Computed values

Ni3La2 in #64, -1% uniaxial strain along [001]
functional: MACE-MPA-0 (machine-learned potential)
energy relative to the unstrained cell: 0.219 meV/atom
uniaxial stress, positive in tension: -0.350 GPa